At the HSE06 hybrid DFT level, substitutional Mg on the B site next to a vacancy on the N sublattice (MgB–VN) in h-BN (at the measured lattice, charge +1, spin 1/2, about Cs symmetry, nucleus: N with 3 B at 1.46 to 1.49 Å, 2.5 Å from the atom with the most spin, mean of 2 alike) shows an isotropic ¹⁴N hyperfine coupling a of 1.98 MHz, an axial ¹⁴N hyperfine coupling b (A∥ = a + 2b) of 0.48 MHz, a quadrupole coupling eQVzz/h of ¹⁴N of 0.77 MHz, a field-gradient asymmetry η of 0.40, a net spin on the atom (in its Voronoi cell) of 0.007 electrons and a net s spin on the atom (in its PAW sphere) of 0.001 electrons. At the HSE06 hybrid DFT level, substitutional Mg on the Si site next to a Si-on-N antisite defect (MgSi–SiN) in beta-Si3N4 [P63/m, hexagonal] (charge 0, spin 1/2, on the N site with 3 Si at a mean 1.73 Å, about Cs symmetry, nucleus: N with 3 Si at 1.72 to 1.77 Å, 4.57 Å from the atom with the most spin) shows an isotropic ¹⁴N hyperfine coupling a of 39.2 MHz, an axial ¹⁴N hyperfine coupling b (A∥ = a + 2b) of 4.15 MHz, a quadrupole coupling eQVzz/h of ¹⁴N of -2.00 MHz, a field-gradient asymmetry η of 0.14, a net spin on the atom (in its Voronoi cell) of 0.089 electrons and a net s spin on the atom (in its PAW sphere) of 0.013 electrons. At the PBEsol on HSE06 geometries level, substitutional Ni on the Si site (NiSi) in sinoite (Si2N2O) (charge 0, spin 2, about C1 symmetry, nucleus: N with 2 Si at 1.70 Å and 1 Ni at 1.84 Å, 1.84 Å from the atom with the most spin) shows an isotropic ¹⁴N hyperfine coupling a of 9.50 MHz, an axial ¹⁴N hyperfine coupling b (A∥ = a + 2b) of -2.16 MHz, a quadrupole coupling eQVzz/h of ¹⁴N of -0.82 MHz and a net spin on the atom (in its Voronoi cell) of 0.355 electrons. At the PBEsol on HSE06 geometries level, Ge on Al's site next to Si on Al's site in wurtzite AlN [P63mc] (charge -1, spin 1/2, about Cs symmetry, nucleus: N with 1 Si at 1.68 Å and 2 Al at 1.84 Å, 2.62 Å from the atom with the most spin) (remark: this charge is never the stable one) shows an isotropic ¹⁴N hyperfine coupling a of 29.5 MHz, an axial ¹⁴N hyperfine coupling b (A∥ = a + 2b) of 3.43 MHz, a quadrupole coupling eQVzz/h of ¹⁴N of 0.84 MHz and a net spin on the atom (in its Voronoi cell) of 0.084 electrons. According to PBEsol on HSE06 geometries, substitutional Co on the Ga site (CoGa) in wurtzite GaN [P63mc, hexagonal] (charge +1, spin 5/2, about C3v symmetry, nucleus: N with 1 Co at 1.91 Å and 3 Ga at 1.98 to 1.99 Å, 1.91 Å from the atom with the most spin, mean of 3 alike) has an isotropic ¹⁴N hyperfine coupling a of 5.74 MHz, an axial ¹⁴N hyperfine coupling b (A∥ = a + 2b) of 1.30 MHz, a quadrupole coupling eQVzz/h of ¹⁴N of -0.30 MHz and a net spin on the atom (in its Voronoi cell) of 0.345 electrons.